Calculated properties

- trigonal ordered InSe0.75S0.25 [No. 156], +2.4% (0001) biaxial strain: PBE+D3(BJ) energy relative to the unstrained cell 7.150 meV/atom, mean in-plane stress, positive in tension 1.571 GPa
- SnPtSe4, ultrathin sheet, biaxially strained in plane by +2.25%: PET-MAD-S 1.6 (machine-learned potential) energy relative to the unstrained cell 11.11 meV/atom, mean in-plane stress, positive in tension 1.827 N/m
- Pb3Se2Te [C2/m], +2% biaxial strain in the (001) plane, other dimensions held: PET-OMat-S (machine-learned potential) energy relative to the unstrained cell 7.369 meV/atom, mean in-plane stress, positive in tension 1.748 GPa
- tetragonal TiMo3Co8 [No. 115], -1% (001) biaxial strain: PET-OMat-S (machine-learned potential) energy relative to the unstrained cell 2.940 meV/atom, mean in-plane stress, positive in tension -3.997 GPa
- monoclinic ordered NiSi0.25Ge0.75 [No. 6], -2.25% biaxial (010) strain at constant perpendicular cell length: SevenNet-l3i5 (machine-learned potential) energy relative to the unstrained cell 13.80 meV/atom, mean in-plane stress, positive in tension -7.967 GPa
- HfO2 [Pca21], -2.4% biaxial strain in the (001) plane: PBE energy relative to the unstrained cell 19.57 meV/atom, mean in-plane stress, positive in tension -11.64 GPa
- WMoO6, sheet, +1.5% biaxial strain in its plane: PBE energy relative to the unstrained cell 6.695 meV/atom, mean in-plane stress, positive in tension 4.199 N/m
- tetragonal ordered Sn0.5Si0.5O2 [No. 113], +1.5% (001) biaxial strain: MACE-MPA-0 (machine-learned potential) energy relative to the unstrained cell 4.477 meV/atom, mean in-plane stress, positive in tension 4.498 GPa
- orthorhombic Cs2TeSe2 [No. 36], +0.8% [010] uniaxial strain: PET-OMAD-S (machine-learned potential) energy relative to the unstrained cell 0.180 meV/atom, uniaxial stress, positive in tension 0.205 GPa
- orthorhombic titanium monosilicide (TiSi) [No. 65], +3% (100) biaxial strain: r2SCAN (remark: doubtful) energy relative to the unstrained cell 14.92 meV/atom
- antifluorite lithium selenide, +1% (110) biaxial strain: SevenNet-l3i5 (machine-learned potential) energy relative to the unstrained cell 0.830 meV/atom, mean in-plane stress, positive in tension 0.707 GPa
- cubic strontium titanate, +1% [111] uniaxial strain: PBE (remark: doubtful: it includes the strain energy of another functional's geometry) energy relative to the unstrained cell -3.284 meV/atom
- tetragonal SnSi2Ge3 [No. 119], +3% biaxial (001) strain at constant perpendicular cell length: GFN1-xTB (tight binding) energy relative to the unstrained cell 20.39 meV/atom, mean in-plane stress, positive in tension 4.070 GPa
- orthorhombic CoNi3Si8 [No. 65], +4.5% [010] uniaxial strain: GFN1-xTB (tight binding) energy relative to the unstrained cell 0.757 meV/atom, uniaxial stress, positive in tension 0.161 GPa
- MgZn4O5 [R3m], +2% biaxial strain in the (10-10) plane, other dimensions held: rigid-ion Morse (force field) energy relative to the unstrained cell 9.122 meV/atom, mean in-plane stress, positive in tension 5.913 GPa
- tetragonal NbRuCoAl [No. 99], -1.6% (001) biaxial strain: SevenNet-0 (machine-learned potential) (remark: doubtful: it relaxed to a cell whose proportions differ from the given one's by over 8%) energy relative to the unstrained cell 2.654 meV/atom, mean in-plane stress, positive in tension -1.926 GPa
- orthorhombic nickel germanide [No. 62], -3.6% (001) biaxial strain: MACE-MPA-0 (machine-learned potential) energy relative to the unstrained cell 20.98 meV/atom, mean in-plane stress, positive in tension -6.722 GPa
- In2TeS [Fmmm], +0.8% biaxial strain in the (001) plane: PET-MAD-S 1.6 (machine-learned potential) energy relative to the unstrained cell 0.530 meV/atom, mean in-plane stress, positive in tension 0.366 GPa
- orthorhombic Ti6Co3Al7 [No. 25], sheared by +3.6% between the [100] and [010] axes: EAM (force field) energy relative to the unstrained cell 3.620 meV/atom, shear stress 2.007 GPa
- ordered PbS0.5Se0.5, ultrathin sheet, biaxially strained in plane by +1%: PBE energy relative to the unstrained cell 1.590 meV/atom, mean in-plane stress, positive in tension 0.534 N/m
- monoclinic ordered InGa0.5Al0.5O3 [No. 8], -2% (001) biaxial strain: SevenNet-l3i5+D3(BJ) (machine-learned potential) energy relative to the unstrained cell 7.215 meV/atom, mean in-plane stress, positive in tension -4.895 GPa
- tetragonal Ga3AsSb2 [No. 119], -1.5% (001) biaxial strain: LAK (remark: doubtful) energy relative to the unstrained cell 3.194 meV/atom
- orthorhombic HfWO5 [No. 31], +2% biaxial (010) strain at constant perpendicular cell length: PBE (remark: doubtful) energy relative to the unstrained cell 13.31 meV/atom
- orthorhombic ordered Ba0.5Sr0.5ZrO3 [No. 38], +2% (001) biaxial strain: MACE-MPA-0 (machine-learned potential) energy relative to the unstrained cell 10.08 meV/atom, mean in-plane stress, positive in tension 5.182 GPa